Formula, System, Theory, Remark, Quadrupole interaction constant C_Q of the ⁷¹Ga nucleus [MHz], EFG tensor asymmetry
amorphous InGaZnO4 of low density (5.24 g/cm³), "Ga atom (bonded to 4 O; 3.67 Å from the defect) at an O vacancy (charge +2; the missing O was bonded to 2 In, 1 Ga and 1 Zn; nearest metals Zn at 1.9 Å, Ga at 2.0 Å, In at 2.3 Å, In at 3.1 Å and In at 3.6 Å)", r²SCAN, such values missed their lab check; a learned potential made the glass; includes a lasting rearrangement of the glass, 18.9, 0.38